Sr7H12Br2 (space group P-6) by DFT (r2SCAN) -> lattice parameter a 10.05 Å, length of lattice vector c 4.004 Å
tetragonal SrLa2Bi9 (space group P4/mmm, No. 123) by DFT (r2SCAN) -> lattice parameter a 4.900 Å, length of lattice vector c 15.87 Å
tetragonal Sr2PdNi3As4 (space group P-4m2, No. 115), substitutional Sb impurity at the As site (SbAs) (site 3 of 3), 5% Sb substitution by DFT (r2SCAN) -> lattice parameter a 4.303 Å, length of lattice vector c 9.718 Å, average distance from the dopant site to its 5 nearest neighbors 2.687 Å, relative change in volume per atom 1.050 %
Ca3Ga3Si2TaO14 (space group P321), Cl substituting for O (next to 1 Ga and 1 Si), 1 in 28 by DFT (r2SCAN) -> lattice parameter a 8.207 Å, length of lattice vector c 5.056 Å, average distance from the dopant site to its 2 nearest neighbors 2.360 Å, relative change in volume per atom 4.049 %